Computed values

## CdSn3O4, ultrathin sheet, uniaxially strained in-plane by +2%, normal to a shortest lattice vector, remaining dimensions unchanged
DFT-LDA results
energy relative to the unstrained cell: 3.130 meV/atom
uniaxial stress, positive in tension: 1.269 N/m

## WSSe, ultrathin sheet, uniaxial Δa/a_0 = +2%, with a the shortest lattice vector
Stillinger-Weber (force field) results
energy relative to the unstrained cell: 4.413 meV/atom
uniaxial stress, positive in tension: 2.347 N/m

## GaN, +3% equibiaxial strain in (0001), other strain components zero
GFN1-xTB (tight binding) results
energy relative to the unstrained cell: 16.07 meV/atom
mean in-plane stress, positive in tension: 6.143 GPa

## tridymite-type AlPO4 (P63mc), (0001) biaxial strain, ε = +1.2%
PBE+D4 results
energy relative to the unstrained cell: 3.232 meV/atom
mean in-plane stress, positive in tension: 2.402 GPa

## SnSSe (P63mc), (0001) biaxial strain, ε = -1.5%
PBE+D3(BJ) results
energy relative to the unstrained cell: 4.776 meV/atom
mean in-plane stress, positive in tension: -2.129 GPa

## SnSiC2 (R3m), +2.4% equibiaxial strain in (0001), other strain components zero
PET-OMAD-S (machine-learned potential) results
energy relative to the unstrained cell: 17.71 meV/atom
mean in-plane stress, positive in tension: 8.526 GPa

## B2O3 (R-3c), (0001) biaxial strain, ε = +1%
r2SCAN+rVV10 results
energy relative to the unstrained cell: 1.788 meV/atom
mean in-plane stress, positive in tension: 3.579 GPa

## InTe, sheet, +1% biaxial strain in its plane
DFT (PBE) results
energy relative to the unstrained cell: 1.089 meV/atom
mean in-plane stress, positive in tension: 0.495 N/m

## W2Mo2S7Te (P3m1), (0001) biaxial strain, ε = +2.25%
PET-OMAD-S+D3(BJ) (machine-learned potential) results
energy relative to the unstrained cell: 14.78 meV/atom
mean in-plane stress, positive in tension: 5.969 GPa

## In2Ga3N5 (R3m), +4.5% shear strain between [1-100] and [11-20]
GFN1-xTB (tight binding) results
energy relative to the unstrained cell: 3.934 meV/atom
shear stress: 1.943 GPa

## ScCdInO4 (Imma), uniaxial strain ε = -1.5% along [100]
MACE-MPA-0 (machine-learned potential) results
energy relative to the unstrained cell: 1.384 meV/atom
uniaxial stress, positive in tension: -2.137 GPa

## Cs2PtI6 (Fm-3m), +2.4% equibiaxial strain in (111), other strain components zero
r2SCAN meta-GGA results
energy relative to the unstrained cell: 3.473 meV/atom
mean in-plane stress, positive in tension: 0.491 GPa

## ZrTi3Si4 (Pm), sheared by +5.4% between the [100] and [010] axes
MACE-MPA-0 (machine-learned potential) results
energy relative to the unstrained cell: 11.49 meV/atom
shear stress: 4.344 GPa

## W3MoS8 (Imm2), (010) biaxial strain, ε = +2%
PET-OMat-S+D3(BJ) (machine-learned potential) results
energy relative to the unstrained cell: 11.71 meV/atom
mean in-plane stress, positive in tension: 5.137 GPa

## Ti2Nb2CN3 (Pmmm), (100) biaxial strain, ε = +2%
DFT (PBEsol) results
energy relative to the unstrained cell: 14.65 meV/atom
mean in-plane stress, positive in tension: 11.83 GPa

## CdMnO2 (R-3m), (0001) biaxial strain, ε = -2.4%
SevenNet-l3i5 (machine-learned potential) results
energy relative to the unstrained cell: 8.086 meV/atom
mean in-plane stress, positive in tension: -4.356 GPa